DFT results

formula  space group  case  method  atomic volume [A^3/atom]
W₂Mo₂Se₇Te  Pm  +1% biaxial strain parallel to (001)  GFN1-xTB (tight binding)  20
MgZnSSe  Pmm2  -  PET-OMat-S (machine-learned potential)  23